Calculated properties

Crystal  Symmetry  System  Theory  Electronic density of states near the Fermi level (within about 0.4 eV) [states/eV per atom]  Electron spin polarization in an energy window around E_F [%]  Maximum spin magnetic moment on a single atom [μB]
Co7Nb6  R-3m, No. 166  at the lattice parameters of Nb6Pd7  MS1  1.232  -6.22  2.001